With r2SCAN meta-GGA, we obtain for Mn2PtGe (P4/mmm) (-2.4% uniaxial strain along [100]) an electronic DOS in a window of about ±0.2 eV centered on the Fermi energy of 0.504 states/eV per atom, a mean Fermi velocity ⟨vF⟩ of 5.020 10⁵ m/s, a spin polarization near the Fermi level of 13.33 %, a largest local spin magnetic moment μ_spin of 3.983 Bohr magnetons, an energy difference ΔE with respect to the unstrained lattice of 2.499 meV per atom and a uniaxial tensile stress (negative in compression) of -2.346 GPa.
With HSE06 hybrid DFT, we obtain for Au3In (P4/mmm) an electronic DOS in a window of about ±0.2 eV centered on the Fermi energy of 0.317 states/eV per atom and a mean Fermi velocity ⟨vF⟩ of 11.64 10⁵ m/s.
Calculations on Ga2AlN2P (P3m1) (+1% biaxial strain in the (11-20) plane) with HSE06 hybrid DFT yield an electronic DOS in a window of about ±0.2 eV centered on the Fermi energy of 0.044 states/eV per atom.
Calculations on CaAgZnSi2 (I-4m2) (+3% biaxial strain in the (001) plane, other dimensions held) with DFT-LDA yield an electronic DOS in a window of about ±0.2 eV centered on the Fermi energy of 0.221 states/eV per atom, an energy difference ΔE with respect to the unstrained lattice of 18.13 meV per atom and an average in-plane normal stress (+ tensile, − compressive) of 5.157 GPa.
With DFT (PBEsol), we obtain for GeSiCSn (P3m1) an electronic DOS in a window of about ±0.2 eV centered on the Fermi energy of 0.069 states/eV per atom.
Calculations on Pd4AuSn (C2/m) (-0.75% uniaxial strain along [001]) with DFT (PBEsol) yield an electronic DOS in a window of about ±0.2 eV centered on the Fermi energy of 0.427 states/eV per atom, an energy difference ΔE with respect to the unstrained lattice of 0.373 meV per atom and a uniaxial tensile stress (negative in compression) of -1.027 GPa.
With OFR2, we obtain for NiGe2 (Fm-3m) an electronic DOS in a window of about ±0.2 eV centered on the Fermi energy of 0.360 states/eV per atom and a mean Fermi velocity ⟨vF⟩ of 7.934 10⁵ m/s.
Calculations on Zn2N (Pnnm) (on the lattice of Co2N) with revTPSS yield an electronic DOS in a window of about ±0.2 eV centered on the Fermi energy of 0.344 states/eV per atom.
Calculations on TiVW2N2 (Imm2) with vdW-DF3-opt2 yield an electronic DOS in a window of about ±0.2 eV centered on the Fermi energy of 0.483 states/eV per atom.
Calculations on MgAgInSn (P3m1) (on the lattice of MgPdInSn) with r²SCAN+SOC yield an electronic DOS in a window of about ±0.2 eV centered on the Fermi energy of 0.263 states/eV per atom and a mean Fermi velocity ⟨vF⟩ of 9.309 10⁵ m/s.
With r2SCAN meta-GGA, we obtain for V5Ge (Cmmm) (on the lattice of Nb5Ge) an electronic DOS in a window of about ±0.2 eV centered on the Fermi energy of 1.153 states/eV per atom, a directionally averaged bare plasma frequency of 2.448 eV and a ρ0λ averaged over transport directions of 17.98 10⁻¹⁶ Ω m².
Calculations on Ca2YS3 (P-3m1) with HSE06 hybrid DFT yield an electronic DOS in a window of about ±0.2 eV centered on the Fermi energy of 0.202 states/eV per atom, a GH of 49.10 GPa, a Young's modulus (Voigt–Reuss–Hill average) of 120.0 GPa, an elastic tensor component C11 of 134.7 GPa, an elastic tensor component C12 of 35.37 GPa and an elastic tensor component C13 of 45.86 GPa.
Calculations on eta-Ti3N2 (at 20 GPa) with mBEEF yield an electronic DOS in a window of about ±0.2 eV centered on the Fermi energy of 0.342 states/eV per atom.
With BLYP, we obtain for Zr4AgZn3 (P4/mmm) an electronic DOS in a window of about ±0.2 eV centered on the Fermi energy of 0.595 states/eV per atom.
With HSE06 hybrid DFT, we obtain for AuGeTe4 (C2/m) (+2.4% biaxial strain in the (010) plane) an electronic DOS in a window of about ±0.2 eV centered on the Fermi energy of 0.355 states/eV per atom and an average in-plane normal stress (+ tensile, − compressive) of 0.947 GPa.
Calculations on Cu3SbTe4 (I-42m) with HSE06 hybrid DFT yield an electronic DOS in a window of about ±0.2 eV centered on the Fermi energy of 0.113 states/eV per atom.
With DFT (PBEsol), we obtain for Cu7Si (Fm-3m) (-0.5% uniaxial strain along [110]) an electronic DOS in a window of about ±0.2 eV centered on the Fermi energy of 0.277 states/eV per atom, an energy difference ΔE with respect to the unstrained lattice of 0.169 meV per atom and a uniaxial tensile stress (negative in compression) of -0.937 GPa.
Calculations on La2Rh4ZnGe3 (P-4m2) with HSE06 hybrid DFT yield an electronic DOS in a window of about ±0.2 eV centered on the Fermi energy of 0.544 states/eV per atom.
Calculations on GeTe2 (P63mc) with DFT-LDA (remark: doubtful) yield an electronic DOS in a window of about ±0.2 eV centered on the Fermi energy of 0.632 states/eV per atom.
Calculations on V4Mo3 (R-3m) with DFT (PBEsol) yield an electronic DOS in a window of about ±0.2 eV centered on the Fermi energy of 0.846 states/eV per atom, a GH of 68.82 GPa, a Young's modulus (Voigt–Reuss–Hill average) of 188.0 GPa, an elastic tensor component C11 of 318.2 GPa, an elastic tensor component C12 of 183.2 GPa and an elastic tensor component C13 of 198.2 GPa.
With HSE06 hybrid DFT, we obtain for SiPb (Iba2) an electronic DOS in a window of about ±0.2 eV centered on the Fermi energy of 0.219 states/eV per atom.
With DFT (PBEsol), we obtain for RhNiZn2 (Fm-3m) an electronic DOS in a window of about ±0.2 eV centered on the Fermi energy of 0.349 states/eV per atom, a mean Fermi velocity ⟨vF⟩ of 5.458 10⁵ m/s, a directionally averaged bare plasma frequency of 5.284 eV and a ρ0λ averaged over transport directions of 12.76 10⁻¹⁶ Ω m².
Calculations on CaF2-type PtAl2 (-2.4% uniaxial strain along [111]) with r2SCAN meta-GGA yield an electronic DOS in a window of about ±0.2 eV centered on the Fermi energy of 0.375 states/eV per atom, a mean Fermi velocity ⟨vF⟩ of 10.29 10⁵ m/s, an energy difference ΔE with respect to the unstrained lattice of 3.977 meV per atom and a uniaxial tensile stress (negative in compression) of -3.070 GPa.
With DFT (PBEsol), we obtain for AlB2-type TiB2 (+1.2% biaxial strain in the (10-10) plane) an electronic DOS in a window of about ±0.2 eV centered on the Fermi energy of 0.134 states/eV per atom, an energy difference ΔE with respect to the unstrained lattice of 4.859 meV per atom and an average in-plane normal stress (+ tensile, − compressive) of 7.555 GPa.
Calculations on InGaSbAs (P4/nmm) with DFT (PBEsol) (remark: doubtful) yield an electronic DOS in a window of about ±0.2 eV centered on the Fermi energy of 0.356 states/eV per atom.
Calculations on TiRu2Sb (P4/mmm) with HSE06 hybrid DFT yield an electronic DOS in a window of about ±0.2 eV centered on the Fermi energy of 0.393 states/eV per atom and a mean Fermi velocity ⟨vF⟩ of 4.156 10⁵ m/s.
With MS2, we obtain for antiperovskite Lu3AlC (Pm-3m) an electronic DOS in a window of about ±0.2 eV centered on the Fermi energy of 0.147 states/eV per atom.
Calculations on HfV3C4 (Pmm2) with vdW-DF-C09 yield an electronic DOS in a window of about ±0.2 eV centered on the Fermi energy of 0.543 states/eV per atom.
Calculations on NiAs-type TiS (-3.6% uniaxial strain along [1-100], other dimensions held) with r2SCAN meta-GGA yield an electronic DOS in a window of about ±0.2 eV centered on the Fermi energy of 0.492 states/eV per atom, a mean Fermi velocity ⟨vF⟩ of 2.863 10⁵ m/s, an energy difference ΔE with respect to the unstrained lattice of 12.46 meV per atom and a uniaxial tensile stress (negative in compression) of -8.393 GPa.
With optB88-vdW, we obtain for Hf2PSe2 (R-3m) an electronic DOS in a window of about ±0.2 eV centered on the Fermi energy of 0.298 states/eV per atom.
Calculations on CuAgBi (P63mc) (on the lattice of CuInBi) with HSE06 hybrid DFT yield an electronic DOS in a window of about ±0.2 eV centered on the Fermi energy of 0.351 states/eV per atom.
With r2SCAN meta-GGA, we obtain for RhCuAl2 (P4/mmm) an electronic DOS in a window of about ±0.2 eV centered on the Fermi energy of 0.276 states/eV per atom and a mean Fermi velocity ⟨vF⟩ of 7.600 10⁵ m/s.